Computed values

formula & case & theory & remark & result \\
\hline
hexagonal GaN & beryllium interstitial defect, charge +2 & r2SCAN meta-GGA & such values missed their lab check & average change in nitrogen 1s binding energy from its perfect-crystal value for 3 atoms 1.7 Å from the defect center (initial-state approximation) 1.44 eV; average change in nitrogen 1s binding energy from its perfect-crystal value for 3 atoms 3.0 Å from the defect center (initial-state approximation) 0.79 eV; average change in nitrogen 1s binding energy from its perfect-crystal value for 3 atoms 3.4 Å from the defect center (initial-state approximation) 0.84 eV \\
(101) surface of α-cristobalite SiO$_2$ with 4.9 Q³ silanols/nm² & band of the bend of OH bonded to Hf and Si (the lower in wavenumber of 2 such; one mode per cell) at the reacting site before the step Hf-O-H* + TiCl4 → Hf-O-TiCl3* + HCl (earlier: HfCl4 binds at O-H and loses Cl as HCl, then H2O replaces the grafted group's Cl with OH, releasing HCl (three times)), 1.6 nm² cell & rev-vdW-DF2 & not checked against measurements; less sure, as it couples to atoms that were held & integrated IR absorption intensity per cell, polarised along the surface normal 22 km/mol \\
bare Rh(111) & ordered monolayer of the carboxylic acid C7HF5O2 (R-COOH → RCOO* + ½ H2, R = pentafluorophenyl), 3.22 molecules per nm², 2 per cell & optB88-vdW on rev-vdW-DF2 geometries & not checked against measurements; noisy by about 0.05 eV & bare-substrate work function 5.46 eV \\
Al(CH3)2Cl adsorbed on Al/Ni-terminated NiAl(110) precovered with 7.5 CH3 per nm² & 0.94 nm² cell & rev-vdW-DF2 & this method missed its lab check on clean surfaces; an adsorbed state may be short-lived; the layer has a lower arrangement that the search missed & chemisorption or physisorption energy (negative if bound) -0.55 eV \\